Computed values

## orthorhombic HfTa$_2$TiO$_8$ (hafnium tantalum titanium oxide) in Cmm2
SevenNet-l3i5 (machine-learned potential) results
elastic Debye temperature: 447.2 K

## CdZnNb2O7 in C2
PBE results
elastic Debye temperature: 275.0 K

## Bi2FeRuO6 in R3
SevenNet-0 (machine-learned potential) results
elastic Debye temperature: 253.9 K

## cubic ordered Mg$_{0.75}$Zn$_{0.25}$O in Pm-3m
PET-OMat-S (machine-learned potential) results
elastic Debye temperature: 752.9 K

## monoclinic Zn$_2$SiGeN$_4$ in Pc
PET-OMat-S (machine-learned potential) results
elastic Debye temperature: 654.0 K

## CuAu-I-type GaSb$_{0.5}$As$_{0.5}$
PBE results
elastic Debye temperature: 275.5 K

## tetragonal Cd$_5$S$_2$Se$_2$Te in I-4m2
PBEsol results
elastic Debye temperature: 188.2 K

## monoclinic ordered Sn$_{0.75}$Si$_{0.25}$O$_2$ in P2
rigid-ion Morse (force field) results
elastic Debye temperature: 586.3 K